## Li4CoSn2S7 (No. 5)
HSE results
magnetic moment per atom: 0.21 μB per atom

## RuCoAl (Cmcm)
r2SCAN+rVV10 results
magnetic moment per atom: 0.84 μB per atom

## CoRuNi2 (No. 25), P4mm-ordered
GGA-PBEsol results
magnetic moment per atom: 0.45 μB per atom

## FeNi6Sb (No. 123)
LDA results
magnetic moment per atom: 0.64 μB per atom

## TmCuGe (No. 186)
GGA-PBEsol results
magnetic moment per atom: 0.52 μB per atom

## FeCo3Au3 (R3m)
r²SCAN results
magnetic moment per atom: 1.24 μB per atom

## Fe4Pt (No. 87), ++− spin pattern
r²SCAN results
magnetic moment per atom: 0.70 μB per atom

## ZrMn2Cu3 (No. 123), at the lattice parameters of ZrMn2Zn3
r²SCAN results
magnetic moment per atom: 0.14 μB per atom